Simulation summary

Within PBEsol on HSE06 geometries, an N dangling bond (backed by three Ga) with O in place of the N (charge 0; 1.2 Å into the GaN from the interface at the N face (000-1) of GaN; nearest its centre are O at 0.0 Å, Ga at 1.9 Å and Ga at 1.9 Å) in a stack of Al2SiO5-covered GaN(0001) (remark: atoms' shifts narrowly missed their lab check; one small model of the interface) is found to have an initial-state Ga 2p binding-energy shift caused by the defect (mean over 3 atoms 1.9 Å from the defect's centre) of 0.06 eV, an initial-state N 1s binding-energy shift caused by the defect (mean over 3 atoms 3.0 Å from the defect's centre) of -0.03 eV, an initial-state Ga 2p binding-energy shift caused by the defect (one atom 3.0 Å from the defect's centre) of -0.01 eV, an initial-state N 1s binding-energy shift caused by the defect (mean over 2 atoms 3.1 Å from the defect's centre) of 0.08 eV, an initial-state N 1s binding-energy shift caused by the defect (mean over 4 atoms 3.2 Å from the defect's centre) of 0.08 eV and an initial-state O 1s binding-energy shift caused by the defect (one atom 3.3 Å from the defect's centre) of -0.12 eV.